DFT results

compound; space group; theory; result
trigonal GaZn2Pt3; P-3m1; r²SCAN; "Zn-site Vzz -0.20 ×10²¹ V/m²; asymmetry parameter of the electric field gradient at Zn 0.00; modulus of the zinc nuclear quadrupole coupling e²Qq/h 0.601 MHz; maximum zinc nuclear quadrupole resonance (NQR) frequency 0.180 MHz; Ga-site Vzz 1.03 ×10²¹ V/m²; asymmetry parameter of the electric field gradient at Ga 0.00"
trigonal VYKBr6; P-31c; r2SCAN+U+rVV10; "V-site Vzz -0.157 ×10²¹ V/m²; asymmetry parameter of the electric field gradient at V 0.00; modulus of the vanadium nuclear quadrupole coupling e²Qq/h 0.197 MHz; maximum vanadium nuclear quadrupole resonance (NQR) frequency 0.042 MHz; Br-site Vzz -11.7 ×10²¹ V/m²; asymmetry parameter of the electric field gradient at Br 0.47"
trigonal Bi2Ge2S5; P-3m1; r2SCAN+rVV10; "Bi-site Vzz 0.32 ×10²¹ V/m²; asymmetry parameter of the electric field gradient at Bi 0.00; modulus of the bismuth nuclear quadrupole coupling e²Qq/h 3.24 MHz; maximum bismuth nuclear quadrupole resonance (NQR) frequency 0.540 MHz; Ge-site Vzz 0.162 ×10²¹ V/m²; asymmetry parameter of the electric field gradient at Ge 0.00"
tetragonal GaZrSc2C; P4/mmm; r²SCAN; "Sc-site Vzz -11.2 ×10²¹ V/m²; asymmetry parameter of the electric field gradient at Sc 0.17; modulus of the scandium nuclear quadrupole coupling e²Qq/h 59.3 MHz; maximum scandium nuclear quadrupole resonance (NQR) frequency 12.7 MHz; Zr-site Vzz -27.1 ×10²¹ V/m²; asymmetry parameter of the electric field gradient at Zr 0.00"
cubic Pd3BaO4; Pm-3n; r²SCAN; "Ba-site Vzz 0.00 ×10²¹ V/m²; O-site Vzz -16.5 ×10²¹ V/m²; asymmetry parameter of the electric field gradient at O 0.00; modulus of the oxygen nuclear quadrupole coupling e²Qq/h 10.2 MHz; maximum oxygen nuclear quadrupole resonance (NQR) frequency 3.06 MHz"
monoclinic RhGaNa2O4; P2/m; r²SCAN; "Ga-site Vzz 3.17 ×10²¹ V/m²; asymmetry parameter of the electric field gradient at Ga 0.43; modulus of the gallium nuclear quadrupole coupling e²Qq/h 13.1 MHz; maximum gallium nuclear quadrupole resonance (NQR) frequency 6.76 MHz; Rh-site Vzz -2.23 ×10²¹ V/m²; asymmetry parameter of the electric field gradient at Rh 0.93"
ScRh5Ga4; P4/mmm; r²SCAN; "Sc-site Vzz 1.25 ×10²¹ V/m²; asymmetry parameter of the electric field gradient at Sc 0.00; modulus of the scandium nuclear quadrupole coupling e²Qq/h 6.65 MHz; maximum scandium nuclear quadrupole resonance (NQR) frequency 1.43 MHz"
TmMnO3; Pnma; r2SCAN+U; "Mn-site Vzz -1.11 ×10²¹ V/m²; asymmetry parameter of the electric field gradient at Mn 0.42; modulus of the manganese nuclear quadrupole coupling e²Qq/h 8.86 MHz; maximum manganese nuclear quadrupole resonance (NQR) frequency 2.58 MHz"